Calculated properties

SiO$_2$ (amorphous, surface OH: 4.1 nm⁻²), band of the rock of CH3 bonded to N (mixed with the rock of CH3 bonded to C; the higher in wavenumber of 2 such; 3 modes per cell) at the reacting site before the step O-H* + O-Hf(NEtMe)3* → (O)2Hf(NEtMe)2* + HNEtMe (earlier: Hf(NEtMe)4 binds at O-H and loses NEtMe as HNEtMe), slab model with a cell area of 1.5 nm² by r²SCAN+rVV10 (remark: such values missed their lab check in r2SCAN+rVV10; one small patch, and a learned potential made the glass) -> harmonic frequency ω of the band's lowest-frequency mode 1224 1/cm, highest harmonic normal-mode frequency within the band 1251 1/cm, harmonic IR band position for out-of-plane polarization 1235 1/cm, harmonic IR band position for light polarized parallel to the surface 1241 1/cm